ruthenium [P63/mmc, hexagonal], open [1-100] step on the (0001) surface, unreconstructed monolayer-high steps modeled by a (11-28) vicinal slab with 5.4 Å terraces, mean value for the two steps that alternate
functional: r²SCAN+rVV10 on rescaled PBEsol geometries
remark: this method missed its lab check; run without spin, though a magnetic state lies lower
ledge formation energy per edge repeat unit: 1240 meV
step energy per unit length: 265.1 meV/Å

TiN [Fm-3m], A step (close-packed, with a square microfacet) on the N-ended (111) surface, unreconstructed, one layer high, from the vicinal (223) surface with terraces 12.0 Å wide, second lowest-energy edge termination in PBEsol at midway chemical potentials, whose least coordinated atom is Ti with 3 neighbours, with 1.3 fewer N atoms per period than the crystal and its terraces would have
functional: LDA on rescaled PBEsol geometries
remark: the same calculation in r2SCAN+rVV10 missed its lab check; the unreconstructed terrace may be unstable against steps
step formation energy per period at chemical potentials midway between the elemental limits: -925 meV
E_step per unit length (μ midway between the pure-element limits): -312.7 meV/Å
titanium-rich step-edge formation energy per repeat (μ_Ti at its pure-element value): -3829 meV
nitrogen-rich step-edge formation energy per repeat (μ_N at its pure-element value): 1980 meV

NiSi2, B step (close-packed, with a triangular microfacet) on the (111) surface, fluorite structure, unreconstructed, terrace ending in a whole Si-Ni-Si layer, one layer high, from the vicinal (221) surface with terraces 11.0 Å wide, lowest-energy edge termination in PBEsol at midway chemical potentials, whose least coordinated atom is Ni with 6 neighbours, stoichiometric
functional: LDA on rescaled PBEsol geometries
remark: the same calculation in r2SCAN+rVV10 missed its lab check
ledge formation energy per edge repeat unit: 389 meV
step energy per unit length: 102.7 meV/Å

cobalt disilicide, close-packed step with a triangular microfacet (type B) between (111) terraces, fluorite phase, monolayer step from vicinal (221), unreconstructed 10.8 Å terraces topped by an intact Si-Co-Si triple layer, edge termination ranked second in stability by PBEsol at the middle of the chemical potential range, its most undercoordinated atom Si with 4 neighbors, 1 extra Si per repeat unit beyond bulk and terraces
functional: r²SCAN+rVV10 on rescaled PBEsol geometries
remark: this method missed its lab check
step formation energy per period at chemical potentials midway between the elemental limits: 1155 meV
E_step per unit length (μ midway between the pure-element limits): 307.7 meV/Å
cobalt-rich step-edge formation energy per repeat (μ_Co at its pure-element value): 1479 meV
silicon-rich step-edge formation energy per repeat (μ_Si at its pure-element value): 830 meV